{"formula": "cassiterite (O₂Sn)", "case": "Sn-site Bi (Bi_Sn), charge -1, atom: Sn with 6 O at 2.01 to 2.09 Å, 3.3 Å from the defect", "xc": "r²SCAN", "Sn Bader charge q (ground state) [e]": 2.58, "Bader charge difference Δq of Sn (defective minus pristine crystal) [e]": 0.00}